Computed values

Within r2SCAN meta-GGA, the (001) surface of MgV2O6 in C2/c (5.4 Å film) is found to have an average nearest-neighbor distance ⟨d$_{NN}$⟩ of 1.714 Å, a z$_{max}$ − z$_{min}$ of the slab's atomic positions of 5.584 Å and a shortest interatomic distance d$_{min}$ of 1.585 Å. Ag$_{2}$ClF$_{2}$(001) in Fddd, No. 70 (4.7 Å film) was studied in r2SCAN meta-GGA, where its average nearest-neighbor distance ⟨d$_{NN}$⟩ equals 2.194 Å, its z$_{max}$ − z$_{min}$ of the slab's atomic positions equals 3.687 Å and its shortest interatomic distance d$_{min}$ equals 2.097 Å. The (110) surface of NiCuAl2 in Fm-3m (8.2 Å film) was studied in r2SCAN meta-GGA, where its average nearest-neighbor distance ⟨d$_{NN}$⟩ equals 2.473 Å, its z$_{max}$ − z$_{min}$ of the slab's atomic positions equals 6.315 Å and its shortest interatomic distance d$_{min}$ equals 2.416 Å. The (10-10) surface of Sc3CoGa3Sn2 in P-62m (18.0 Å film) was studied in r2SCAN meta-GGA, where its average nearest-neighbor distance ⟨d$_{NN}$⟩ equals 2.609 Å, its z$_{max}$ − z$_{min}$ of the slab's atomic positions equals 16.58 Å and its shortest interatomic distance d$_{min}$ equals 2.467 Å.